Relaxed structures from a DFT study of interstitial Cu at the threading mixed (a+c) dislocation in ZnO (P63mc)

They can include metastable forms and reference structures, such as a clean host or a free molecule. Learned potentials proposed many of the starting structures, and made any amorphous part.

The defect in the dipole's cell (CuO336Zn336), relaxed in r2SCAN:
673
Lattice="19.4025 -19.5811 2.2742 19.1206 19.5811 -3.3933 0 0 10.4225" pbc="T T T"
O 21.9 9.295 -1.959
O 17.101 12.108 -2.005
O 23.556 12.123 -1.984
O 20.35 12.103 -1.923
O 15.621 14.984 -1.874
O 18.908 14.915 -1.796
O 22.146 14.924 -1.806
Zn 28.348 7.507 -1.744
Zn 13.814 10.281 -1.674
Zn 26.724 10.257 -1.602
O 17.672 17.722 -1.558
O 20.886 17.715 -1.582
Zn 25.156 7.481 -1.417
Zn 17.023 10.205 -1.428
Zn 23.516 10.257 -1.383
Zn 15.458 13.046 -1.429
Zn 25.182 13.06 -1.397
Zn 26.891 4.735 -1.349
Zn 18.695 7.414 -1.317
Zn 21.954 7.451 -1.28
Zn 20.281 10.223 -1.327
Zn 18.718 13.008 -1.287
Zn 21.964 13.036 -1.274
Zn 20.519 4.662 -1.112
Zn 23.742 4.675 -1.145
Zn 17.281 15.822 -1.128
Zn 20.537 15.823 -1.106
Zn 28.885 2.089 -0.994
Zn 35.77 0.934 -0.912
Zn 32.561 1.29 -0.863
Zn 25.754 1.908 -0.905
Zn 19.297 18.62 -0.856
Zn 19.357 1.904 -0.835
Zn 22.559 1.897 -0.843
Zn 30.663 -0.538 -0.727
Zn 27.695 -0.85 -0.558
O 32.905 4.764 -0.616
Zn 24.52 -0.894 -0.537
O 8.46 1.942 -0.521
O 11.657 1.89 -0.544
Zn 34.603 3.76 -0.38
O 7.223 4.7 -0.294
Zn 26.538 -3.673 -0.211
Zn 13.014 0.564 -0.23
O 31.683 -4.415 -0.146
O 10.556 4.623 -0.138
O 9.026 7.463 -0.102
Zn 29.843 -3.586 -0.036
Zn 3.664 0.917 0.043
Zn 6.86 0.932 0.013
Zn 10.036 0.879 -0.007
O 10.685 10.296 0.026
Zn 17.021 -3.741 0.142
O 29.885 4.769 0.078
Zn 5.591 3.731 0.246
O 12.309 7.383 0.151
O 28.267 7.532 0.22
Zn 8.841 3.714 0.299
O 13.96 4.406 0.338
O 13.866 10.307 0.323
Zn 31.612 -6.358 0.415
Zn 7.362 6.534 0.425
O 26.661 10.295 0.365
Zn 12.131 3.574 0.503
Zn 31.58 3.98 0.493
O 15.473 7.364 0.473
O 12.345 -4.723 0.641
O 26.862 4.703 0.618
Zn 10.598 6.466 0.588
O 25.122 7.482 0.551
O 17.057 10.232 0.56
O 23.485 10.281 0.59
O 15.503 13.109 0.557
O 25.123 13.115 0.576
Zn 15.572 -6.567 0.687
Zn 29.941 6.642 0.654
O 18.721 7.404 0.669
O 21.952 7.442 0.695
O 20.283 10.239 0.652
O 18.725 13.05 0.694
O 21.936 13.079 0.702
O 10.741 -7.486 0.809
O 33.855 -1.741 0.756
O 17.25 4.55 0.764
O 23.749 4.643 0.829
Zn 12.229 9.275 0.773
Zn 28.331 9.389 0.83
Zn 33.334 -3.663 0.901
O 20.535 4.621 0.873
Zn 13.827 6.326 0.923
O 17.278 15.881 0.855
O 20.509 15.883 0.874
Zn 14.003 -9.341 0.955
Zn 14.044 -3.906 1.044
O 28.971 1.966 0.97
Zn 13.783 12.196 0.953
O 35.756 1 1.069
O 32.57 1.348 1.089
O 22.585 1.846 1.14
O 25.794 1.853 1.077
Zn 26.774 6.596 1.099
Zn 15.397 9.265 1.062
Zn 25.123 9.35 1.138
O 19.254 18.686 1.121
O 7.589 -7.467 1.194
Zn 12.42 -6.583 1.227
O 9.297 -4.689 1.214
O 30.618 -0.582 1.225
O 16.165 1.719 1.169
O 19.375 1.832 1.151
Zn 28.489 3.839 1.198
Zn 17.075 6.471 1.244
Zn 18.657 9.293 1.248
Zn 17.073 12.096 1.219
Zn 15.582 3.626 1.343
Zn 23.58 6.536 1.326
Zn 21.91 9.32 1.275
Zn 20.342 12.095 1.308
Zn 23.568 12.126 1.255
Zn 15.557 14.953 1.255
Zn 10.814 -9.334 1.416
O 24.532 -0.953 1.443
O 27.683 -0.918 1.41
Zn 20.345 6.521 1.37
Zn 18.896 14.877 1.412
Zn 22.136 14.901 1.424
O 6.205 -4.638 1.477
O 11.328 -1.949 1.511
O 14.916 -1.385 1.54
O 18.113 -1.018 1.545
O 21.33 -0.958 1.478
Zn 35.522 -0.927 1.473
Zn 18.898 3.727 1.543
Zn 25.365 3.739 1.482
Zn 32.504 -0.651 1.616
Zn 22.16 3.735 1.573
O 34.527 3.869 1.573
Zn 20.87 17.675 1.641
Zn 9.248 -6.572 1.711
O 8.171 -1.825 1.657
O 12.969 0.588 1.725
Zn 17.662 17.661 1.657
Zn 10.946 -3.836 1.765
O 20.114 -3.756 1.845
O 23.317 -3.748 1.754
O 26.554 -3.744 1.774
O 4.973 -1.835 1.759
Zn 24.205 0.953 1.848
Zn 27.443 1.004 1.791
Zn 30.686 1.477 1.825
Zn 17.821 0.909 1.913
Zn 20.992 0.949 1.883
Zn 34.231 1.958 1.887
O 23.356 -14.889 1.964
O 21.889 -6.549 2.016
O 25.127 -6.548 1.976
O 29.867 -3.674 1.964
O 3.678 0.959 2.023
O 6.884 0.982 1.991
O 10.053 0.953 1.964
O 20.139 -14.888 2.057
O 21.895 -12.119 2.116
O 25.14 -12.112 2.074
O 23.557 -9.335 2.085
O 26.818 -9.327 2.116
O 28.397 -6.523 2.089
O 16.955 -3.881 2.101
Zn 7.827 -3.713 2.093
Zn 29.341 -1.749 2.11
Zn 14.853 0.631 2.092
O 20.331 -9.345 2.208
O 18.683 -6.591 2.221
Zn 4.638 -3.722 2.24
Zn 22.943 -1.85 2.188
Zn 26.136 -1.843 2.181
O 5.61 3.776 2.23
O 16.974 -14.831 2.28
O 18.686 -12.094 2.303
Zn 19.754 -1.855 2.258
Zn 13.044 -1.448 2.332
Zn 9.829 -0.97 2.342
O 31.389 3.667 2.343
O 8.881 3.779 2.289
Zn 19.863 -18.69 2.379
O 31.663 -6.375 2.409
Zn 16.579 -1.97 2.363
Zn 6.596 -0.92 2.433
O 7.379 6.568 2.407
O 17.109 -9.329 2.494
Zn 21.739 -4.65 2.506
Zn 24.933 -4.645 2.459
Zn 28.19 -4.6 2.506
Zn 3.379 -0.937 2.494
O 12.214 3.675 2.506
Zn 21.771 -15.878 2.563
Zn 33.06 4.663 2.62
O 10.64 6.501 2.576
O 29.856 6.535 2.619
Zn 18.59 -15.888 2.704
Zn 23.53 -13.063 2.679
O 15.482 -12.075 2.653
Zn 25.185 -10.25 2.718
Zn 23.518 -7.453 2.657
Zn 26.749 -7.435 2.682
O 15.482 -6.544 2.651
Zn 18.617 -4.693 2.699
Zn 11.735 1.744 2.676
Zn 5.29 1.88 2.711
Zn 8.498 1.875 2.712
Zn 20.322 -13.072 2.791
Zn 21.972 -10.269 2.771
Zn 28.429 -10.242 2.812
Zn 20.339 -7.473 2.788
Zn 2.084 1.851 2.756
O 12.275 9.279 2.77
O 28.26 9.321 2.795
O 13.914 -9.305 2.92
Zn 30.011 -7.382 2.879
Zn 31.508 -4.444 2.912
O 13.843 -3.661 2.901
O 33.367 -3.603 2.924
Zn 7.24 4.667 2.933
O 13.883 6.324 2.926
Zn 18.775 -10.254 2.973
O 13.844 12.21 2.96
Zn 17.152 -13.036 3.055
O 12.308 -12.047 3.134
Zn 17.158 -7.464 3.092
Zn 10.539 4.579 3.074
O 26.704 6.511 3.068
Zn 9.002 7.452 3.12
O 15.439 9.251 3.058
O 25.085 9.308 3.107
O 12.328 -6.503 3.195
Zn 15.497 -4.655 3.196
O 28.368 3.683 3.169
O 17.111 6.433 3.234
O 18.677 9.274 3.232
Zn 10.636 10.292 3.245
O 17.107 12.102 3.211
O 23.563 12.117 3.227
Zn 15.591 -10.236 3.331
O 15.648 3.547 3.35
Zn 30.037 4.709 3.295
O 20.344 6.477 3.35
O 23.543 6.478 3.3
O 21.903 9.292 3.251
O 20.36 12.092 3.289
O 15.74 14.982 3.275
O 10.73 -9.279 3.383
O 35.473 -0.874 3.443
Zn 12.244 7.372 3.36
O 18.977 14.889 3.4
O 22.173 14.915 3.401
Zn 13.99 -12.98 3.504
O 18.908 3.66 3.533
O 25.296 3.654 3.456
Zn 13.845 4.404 3.52
Zn 28.355 7.492 3.46
Zn 13.81 10.286 3.532
Zn 14.001 -7.46 3.563
O 32.465 -0.609 3.571
O 22.128 3.664 3.554
Zn 26.728 10.251 3.608
O 17.736 17.724 3.646
O 20.918 17.71 3.623
O 9.162 -6.501 3.678
O 10.804 -3.701 3.728
Zn 15.411 7.354 3.685
Zn 12.407 -10.206 3.789
O 24.143 0.875 3.832
O 27.362 0.917 3.784
O 30.593 1.254 3.795
Zn 25.158 7.48 3.795
Zn 17.023 10.2 3.783
Zn 23.519 10.253 3.829
Zn 15.463 13.054 3.753
Zn 25.187 13.057 3.813
Zn 12.511 -4.669 3.89
Zn 33.828 -1.893 3.946
O 17.781 0.837 3.89
O 20.948 0.873 3.864
O 34.199 2.078 3.864
Zn 26.889 4.737 3.865
Zn 18.694 7.412 3.894
Zn 21.954 7.449 3.931
Zn 20.284 10.215 3.885
Zn 18.73 12.994 3.923
Zn 21.97 13.03 3.935
Zn 17.211 4.604 3.974
Zn 10.839 -7.444 4.056
O 7.737 -3.632 4.064
O 29.203 -1.891 4.098
O 14.774 0.578 4.051
Zn 20.516 4.663 4.1
Zn 23.739 4.679 4.068
Zn 17.412 15.818 4.079
Zn 20.58 15.821 4.107
O 4.582 -3.657 4.215
O 19.7 -1.929 4.236
O 22.891 -1.917 4.168
O 26.079 -1.914 4.165
Zn 28.899 2.078 4.213
O 16.58 -2.098 4.339
O 12.958 -1.315 4.293
O 9.737 -0.877 4.328
Zn 35.741 0.897 4.272
Zn 32.513 1.265 4.307
Zn 25.746 1.92 4.308
O 19.862 -18.639 4.359
Zn 7.633 -7.454 4.44
O 24.853 -4.701 4.439
O 6.522 -0.844 4.412
Zn 30.656 -0.643 4.39
Zn 16.149 1.858 4.38
Zn 19.352 1.907 4.377
Zn 22.552 1.904 4.371
Zn 19.351 18.629 4.359
O 21.771 -15.837 4.541
Zn 9.332 -4.717 4.463
O 21.659 -4.7 4.479
O 28.033 -4.722 4.501
O 3.324 -0.872 4.471
O 23.475 -7.473 4.632
O 32.958 4.833 4.567
O 18.566 -15.837 4.677
O 23.523 -13.034 4.656
O 21.936 -10.261 4.743
O 25.174 -10.246 4.697
O 26.726 -7.472 4.666
O 18.511 -4.757 4.664
Zn 6.204 -4.658 4.717
Zn 21.303 -0.884 4.71
Zn 24.485 -0.881 4.68
Zn 27.643 -0.831 4.661
O 2.029 1.907 4.733
O 5.243 1.937 4.689
O 8.459 1.942 4.69
O 11.656 1.891 4.668
O 20.292 -13.044 4.764
O 28.452 -10.235 4.801
O 20.267 -7.493 4.756
Zn 11.25 -2.072 4.754
Zn 14.886 -1.299 4.775
Zn 18.095 -0.905 4.77
Zn 34.605 3.76 4.811
O 18.714 -10.251 4.94
O 30.038 -7.401 4.88
O 31.337 -4.555 4.871
Zn 8.136 -1.876 4.888
O 7.223 4.7 4.918
O 17.094 -13.003 5.019
Zn 23.265 -3.684 4.989
Zn 26.425 -3.68 5.009
Zn 4.949 -1.871 4.989
Zn 13.013 0.564 4.982
Zn 18.293 -17.735 5.133
O 17.058 -7.505 5.058
O 15.333 -4.768 5.15
Zn 20.104 -3.674 5.082
Zn 29.475 -3.665 5.119
O 10.556 4.624 5.073
O 9.028 7.467 5.111
Zn 23.396 -14.923 5.199
Zn 25.094 -6.509 5.205
Zn 6.858 0.932 5.224
Zn 10.035 0.879 5.204
O 10.691 10.307 5.241
Zn 20.204 -14.931 5.297
Zn 25.146 -12.12 5.306
O 15.503 -10.263 5.294
Zn 23.562 -9.314 5.322
Zn 26.79 -9.326 5.346
Zn 21.889 -6.498 5.252
Zn 28.319 -6.523 5.324
Zn 3.66 0.916 5.252
O 29.849 4.802 5.264
Zn 21.931 -12.126 5.356
Zn 17.014 -3.741 5.353
O 12.309 7.386 5.362
O 28.25 7.547 5.426
Zn 17.082 -14.888 5.531
O 13.889 -13.035 5.465
Zn 18.758 -12.109 5.549
Zn 20.368 -9.321 5.451
O 13.889 -7.514 5.526
Zn 18.72 -6.534 5.466
Zn 5.591 3.731 5.457
Zn 8.841 3.714 5.511
O 13.961 4.406 5.55
O 13.87 10.309 5.528
Zn 7.364 6.535 5.637
O 26.654 10.301 5.575
Zn 17.179 -9.336 5.738
Zn 31.57 -6.366 5.65
Cu 31.625 -2.915 5.683
Zn 12.131 3.575 5.714
Zn 31.597 4.18 5.658
O 15.473 7.364 5.684
O 15.517 13.122 5.744
O 12.315 -10.264 5.753
O 26.859 4.702 5.832
Zn 10.599 6.467 5.8
O 25.12 7.482 5.763
O 17.058 10.229 5.771
O 23.483 10.281 5.802
O 25.12 13.117 5.786
Zn 15.578 -12.118 5.891
Zn 15.57 -6.573 5.899
O 12.342 -4.729 5.851
Zn 29.924 6.672 5.857
O 18.722 7.403 5.88
O 21.952 7.441 5.908
O 20.282 10.239 5.864
O 18.727 13.056 5.907
O 21.936 13.081 5.913
O 10.741 -7.493 6.02
O 34.002 -1.594 5.96
O 17.252 4.55 5.976
O 23.752 4.639 6.043
Zn 12.233 9.278 5.985
Zn 28.326 9.399 6.041
O 20.538 4.619 6.085
Zn 13.828 6.326 6.134
O 17.3 15.887 6.06
O 20.516 15.885 6.087
Zn 14.002 -9.349 6.165
O 29.043 1.958 6.197
Zn 13.806 12.194 6.156
Zn 14.041 -3.917 6.255
O 30.957 -1.242 6.26
O 35.781 1.062 6.26
O 32.529 1.362 6.301
O 25.829 1.846 6.293
Zn 26.771 6.596 6.312
Zn 15.397 9.263 6.274
Zn 25.121 9.35 6.349
O 19.264 18.689 6.333
Zn 12.417 -12.102 6.384
O 7.593 -7.472 6.404
Zn 12.418 -6.588 6.438
O 9.302 -4.692 6.425
Zn 33.913 -3.463 6.43
O 16.169 1.719 6.38
O 19.383 1.831 6.363
O 22.601 1.843 6.354
Zn 28.49 3.841 6.394
Zn 17.077 12.09 6.426
Zn 17.075 6.471 6.456
Zn 23.579 6.533 6.538
Zn 18.657 9.29 6.461
Zn 21.909 9.319 6.488
Zn 20.343 12.095 6.52
Zn 23.567 12.126 6.466
Zn 10.814 -9.341 6.625
O 27.793 -0.924 6.641
Zn 15.583 3.626 6.555
Zn 20.346 6.519 6.582
Zn 15.657 14.894 6.58
Zn 18.916 14.874 6.644
Zn 22.142 14.9 6.639
O 6.216 -4.642 6.686
O 11.332 -1.95 6.723
O 21.346 -0.959 6.692
O 24.569 -0.954 6.66
Zn 35.667 -0.841 6.702
Zn 25.369 3.732 6.695
O 14.921 -1.379 6.754
O 18.12 -1.017 6.757
Zn 18.9 3.726 6.755
Zn 22.162 3.732 6.785
O 34.518 3.89 6.77
Zn 9.25 -6.575 6.922
O 8.177 -1.826 6.868
Zn 32.616 -0.521 6.908
O 12.971 0.588 6.937
Zn 17.682 17.662 6.886
Zn 20.879 17.675 6.861
Zn 10.948 -3.837 6.977
O 23.328 -3.745 6.97
O 26.584 -3.746 6.994
O 4.987 -1.837 6.968
Zn 27.492 1.006 7.006
O 18.225 -17.674 7.108
O 20.119 -3.753 7.058
Zn 17.825 0.91 7.125
Zn 21.002 0.949 7.096
Zn 24.228 0.955 7.062
Zn 30.786 1.867 7.108
Zn 34.241 1.982 7.069
O 23.355 -14.891 7.175
O 21.89 -6.545 7.227
O 25.127 -6.541 7.187
O 29.867 -3.768 7.197
O 3.687 0.962 7.233
O 6.888 0.984 7.202
O 10.054 0.954 7.175
O 20.136 -14.894 7.268
O 21.895 -12.121 7.328
O 25.14 -12.114 7.286
O 23.558 -9.333 7.299
O 26.817 -9.332 7.33
O 28.385 -6.529 7.31
O 16.956 -3.878 7.312
Zn 7.833 -3.713 7.304
Zn 14.855 0.633 7.303
O 20.334 -9.342 7.42
O 18.686 -6.585 7.432
Zn 22.968 -1.843 7.402
Zn 26.191 -1.832 7.382
Zn 29.404 -1.822 7.361
O 5.614 3.78 7.441
O 16.983 -14.831 7.494
O 18.692 -12.092 7.515
Zn 4.655 -3.723 7.451
Zn 19.765 -1.851 7.47
Zn 13.05 -1.451 7.543
O 8.882 3.782 7.5
O 31.382 3.78 7.497
Zn 19.852 -18.693 7.584
Zn 16.585 -1.967 7.574
Zn 9.834 -0.969 7.553
Zn 6.606 -0.918 7.645
O 7.383 6.575 7.618
O 17.118 -9.317 7.703
O 31.683 -6.328 7.652
Zn 21.745 -4.645 7.719
Zn 24.949 -4.636 7.676
Zn 3.401 -0.934 7.706
O 12.214 3.677 7.717
Zn 21.77 -15.881 7.773
Zn 28.202 -4.622 7.81
O 10.64 6.504 7.787
O 29.851 6.562 7.822
Zn 18.588 -15.902 7.91
Zn 23.53 -13.065 7.892
O 15.507 -12.048 7.855
Zn 25.183 -10.253 7.933
Zn 23.518 -7.449 7.867
Zn 26.739 -7.443 7.896
O 15.483 -6.539 7.863
Zn 18.62 -4.687 7.91
Zn 11.737 1.745 7.887
Zn 5.297 1.885 7.922
Zn 8.501 1.877 7.923
Zn 33.098 4.684 7.865
Zn 20.323 -13.078 8.001
Zn 21.972 -10.27 7.982
Zn 28.435 -10.237 8.025
Zn 20.34 -7.47 7.999
Zn 2.098 1.859 7.967
O 12.277 9.282 7.981
O 28.257 9.332 8.007
O 13.917 -9.299 8.131
Zn 30.02 -7.366 8.082
O 13.841 -3.658 8.108
Zn 7.243 4.674 8.144
O 13.883 6.324 8.137
Zn 18.778 -10.252 8.184
Zn 31.623 -4.425 8.241
O 13.868 12.189 8.155
Zn 17.158 -13.035 8.265
Zn 17.162 -7.454 8.304
O 33.486 -3.559 8.285
Zn 10.54 4.582 8.285
O 26.705 6.514 8.281
Zn 9.005 7.465 8.33
O 15.443 9.247 8.27
O 25.082 9.31 8.318
O 12.313 -12.04 8.351
O 12.327 -6.5 8.406
Zn 15.498 -4.649 8.408
O 28.385 3.7 8.366
O 17.113 6.431 8.445
O 18.677 9.276 8.444
Zn 15.602 -10.216 8.543
Zn 30.025 4.764 8.545
O 23.543 6.476 8.512
Zn 10.647 10.313 8.453
O 10.727 -9.275 8.592
O 15.649 3.546 8.561
O 20.345 6.476 8.561
Zn 12.245 7.374 8.571
Zn 14.022 -12.925 8.721
O 35.514 -0.831 8.667
O 25.303 3.647 8.668
O 18.91 3.658 8.744
Zn 13.846 4.404 8.731
Zn 14.001 -7.454 8.773
O 32.458 -0.576 8.837
O 22.131 3.661 8.766
O 9.16 -6.499 8.889
O 10.803 -3.7 8.94
Zn 15.413 7.352 8.897
Zn 12.406 -10.193 8.998
O 24.15 0.866 9.042
O 27.375 0.905 8.985
O 30.632 1.355 8.986
O 34.227 2.094 9.043
Zn 12.512 -4.666 9.103
O 17.783 0.835 9.101
O 20.953 0.869 9.074
Zn 33.882 -1.805 9.207
Zn 17.213 4.603 9.185
Zn 10.838 -7.44 9.268
O 7.736 -3.631 9.275
O 29.331 -1.874 9.341
O 14.775 0.579 9.263
O 4.583 -3.655 9.427
O 19.71 -1.93 9.447
O 22.912 -1.919 9.379
O 26.125 -1.915 9.358
O 16.585 -2.098 9.55
O 12.96 -1.316 9.505
O 9.738 -0.877 9.539
O 19.876 -18.63 9.567
O 6.523 -0.844 9.624
Zn 16.152 1.857 9.591
Zn 7.63 -7.451 9.651
Zn 9.332 -4.716 9.675
O 21.686 -4.694 9.692
O 24.927 -4.677 9.657
O 3.327 -0.871 9.683
O 21.777 -15.83 9.752
O 23.494 -7.459 9.843
O 28.244 -4.62 9.801
O 18.575 -15.815 9.885
O 23.529 -13.026 9.868
O 25.188 -10.229 9.911
O 26.763 -7.434 9.881
O 18.521 -4.754 9.876
Zn 6.205 -4.657 9.929
Zn 21.319 -0.889 9.918
O 2.036 1.91 9.943
O 5.246 1.937 9.9
O 20.297 -13.034 9.974
O 21.943 -10.252 9.954
O 28.462 -10.219 10.013
O 20.275 -7.488 9.967
Zn 11.251 -2.071 9.965
Zn 14.89 -1.298 9.984
Zn 18.102 -0.907 9.98
O 30.074 -7.373 10.08
Zn 8.137 -1.875 10.1
O 17.092 -12.997 10.23
O 18.716 -10.247 10.152
Zn 23.307 -3.687 10.195
Zn 4.952 -1.871 10.203
Zn 18.322 -17.708 10.347
O 17.061 -7.501 10.27
Zn 20.121 -3.676 10.291
Zn 23.402 -14.916 10.41
Zn 25.114 -6.494 10.418
O 15.335 -4.762 10.361
Zn 20.213 -14.92 10.509
Zn 25.152 -12.107 10.517
O 15.504 -10.258 10.507
Zn 23.569 -9.303 10.532
Zn 21.898 -6.494 10.463
Zn 28.363 -6.471 10.527
Zn 21.937 -12.118 10.567
Zn 26.804 -9.298 10.556
Zn 17.082 -14.883 10.738
O 13.891 -13.026 10.681
Zn 20.372 -9.317 10.661
O 13.89 -7.509 10.737
Zn 18.724 -6.533 10.678
Zn 18.76 -12.105 10.759
O 12.315 -10.252 10.961
Zn 17.181 -9.331 10.951
Zn 15.585 -12.11 11.113
Zn 12.418 -12.086 11.593
O 18.247 -17.658 12.321
